Calculated properties

We ran a calculation of effective masses (r2SCAN on HSE06's structure, without spin-orbit coupling) on YZn3N3 (P63/mmc) and found that its direction-averaged hole mass is 0.87 m_0, its electron effective mass for density of states calculations is 0.16 m_0, its smallest principal value of the conduction-band effective mass tensor is 0.16 m_0, its electron effective mass in the heaviest direction is 0.19 m_0, its energy separation to the next conduction band at the CBM is 1.27 eV and its valence-band DOS effective mass is 1.62 m_0.